crystal, system, method, separation between the tantalum atom and each of its 2 nearest oxygen atoms [Å], k_stretch(Ta–O) for the 2 nearest O atoms [eV/Å²], 3rd to 4th shortest Ta–O interatomic distance [Å], Ta–O stretching force constant for the 3rd to 4th nearest O atoms [eV/Å²], 5th to 6th shortest Ta–O interatomic distance [Å], Ta–O stretching force constant for the 5th to 6th nearest O atoms [eV/Å²]
cubic In2O3, "In-site Ta (TaIn), C2 site of the In sublattice, net charge +2", HSE, 1.95, 10.9, 1.97, 10.2, 2.12, 2.8